formula, case, functional, remark, segregation energy at the preferred site with respect to the substitutional position in bulk Cu (negative = exothermic) [eV]
Ru at the Σ13 (320)[001] symmetric tilt grain boundary in fcc Cu, one solute per 0.69 nm² of boundary area, RPBE, the same calculation in r2SCAN missed its lab check, -0.04